{"compound": "Cr3Si-type triniobium aluminide", "system": "gallium dopant on an aluminum site, 25% Ga doping", "method": "PBEsol+DMFT", "largest lasting moment of a d shell in the paramagnet [μB]": 0.183, "largest instantaneous moment of a d shell [μB]": 1.742}
{"compound": "YCu2Zn", "space_group": "Pnma", "system": "neutral Y-on-Cu antisite (9-fold site), 32-atom cell, from the pure elements", "method": "r²SCAN+D3(BJ)", "formation energy [eV]": 1.76}
{"compound": "BaAu3Ge", "space_group": "P4/nmm", "method": "PBEsol", "bulk modulus [GPa]": 81}
{"compound": "NaAgN2O4", "space_group": "Fdd2", "system": "(100)-oriented surface, 5.8-Å-thick slab", "method": "PBEsol", "remark": "doubtful: the cells may differ in a second way, such as a distortion that only some of them made, so their differences needn't come from the stated change", "distance between the film's outermost nuclei [Å]": 5.635, "shortest distance between two atoms [Å]": 1.253}
{"compound": "silver indium selenide (AgInSe2)", "space_group": "R-3m", "system": "manganese dopant on a silver site, 25% Mn doping", "method": "r²SCAN+rVV10", "remark": "doubtful: the moment doesn't fit the electron count, so bands are partly filled on this k-mesh", "net spin moment of the cell [μB]": 4.97, "largest spin moment on one atom [μB]": 4.558}
{"compound": "CaIn3", "space_group": "P63/mmc", "system": "neutral Ca-on-In antisite, 24-atom cell, Ca-rich", "method": "PBEsol", "formation energy [eV]": -0.62}
{"compound": "TiMnAl2", "space_group": "P4/mmm", "system": "(110) surface, 3.9 Å film", "method": "PBEsol+SOC", "work function [eV]": 4.25}
{"compound": "MoNiCu2", "space_group": "P4mm", "system": "(110)-oriented surface, 3.7-Å-thick slab", "method": "HSE12s", "theoretical band gap [eV]": 0.00}
{"compound": "beta1-potassium hexafluorouranate(IV)", "system": "(10-10)-oriented surface, 5.7-Å-thick slab", "method": "HSE06", "magnetic moment [μB per atom]": 0.22}
{"compound": "PdNiAu2Sn6", "space_group": "P21/c", "system": "(010) surface, 6.4 Å film", "method": "PBEsol", "density of states within about 0.2 eV of the Fermi level [states/eV per atom]": 0.422}
{"compound": "MgRuIn2", "space_group": "Cmcm", "method": "HSE06", "density of states within about 0.4 eV of the Fermi level [states/eV per atom]": 0.261}
{"compound": "In3Ga2N2Sb3", "space_group": "C2", "method": "CAM-B3LYP", "remark": "doubtful: the step to a band edge, which was taken from another method's bands, may not hold here", "theoretical band gap [eV]": 1.81}
{"compound": "Pb4Sn3Se2Te5", "space_group": "Cm", "system": "neutral Te vacancy (site 3 of 5), 42-atom cell", "method": "PBEsol", "mean outward shift of the defect site's first shell of neighbours [Å]": -0.142, "largest shift of a host atom [Å]": 0.409}
{"compound": "Ag2SnSe3", "space_group": "Imm2", "system": "(010)-oriented surface, 6.3-Å-thick slab", "method": "PBEsol", "surface energy [J/m²]": 0.23}
{"compound": "BaGa4Al3", "space_group": "P4/mmm", "method": "PBEsol", "bulk modulus [GPa]": 58}
{"compound": "Mg2PdIn", "space_group": "P4/mmm", "method": "r²SCAN-L", "volume [Å³ per atom]": 18.6}
{"compound": "double perovskite La2ZnPtO6", "system": "(010)-oriented surface, 5.7-Å-thick slab", "method": "HISS", "electron affinity [eV]": 5.13}
{"compound": "SrMg2H6", "space_group": "P-31m", "system": "calcium dopant on a magnesium site, 1 in every 6 substituted", "method": "HSE06", "theoretical widest gap near the Fermi level [eV]": 3.984, "theoretical gap between filled and empty levels [eV]": 3.984}
{"compound": "AuSn", "space_group": "Pnma", "system": "(100)-oriented surface, 17.3-Å-thick slab", "method": "PET-OMAD-S (machine-learned potential)", "surface energy [J/m²]": 0.71}
{"compound": "Ba2Al", "space_group": "C2/m", "system": "(110)-oriented surface, 8.8-Å-thick slab", "method": "PBEsol", "density of states within about 0.2 eV of the Fermi level [states/eV per atom]": 1.125}
{"compound": "HgTl", "space_group": "Pm-3m", "system": "(110) surface, 13.3 Å film", "method": "SG4", "surface energy [J/m²]": 0.29}
{"compound": "Mg3SSe2", "space_group": "Immm", "system": "(100)-oriented surface, 9.5-Å-thick slab", "method": "PBEsol", "theoretical band gap [eV]": 0.98}
{"compound": "Fe5Co3PdNi", "space_group": "P4mm", "system": "(110)-oriented surface, 3.8-Å-thick slab", "method": "r2SCAN", "theoretical band gap [eV]": 0.00}
{"compound": "Mn2Pt5Zn", "system": "thin film exposing the (100) face, film thickness ~8 Å, {110}-oriented with respect to the parent cubic axes, V in place of the outermost Mn", "method": "r2SCAN", "work function [eV]": 4.53}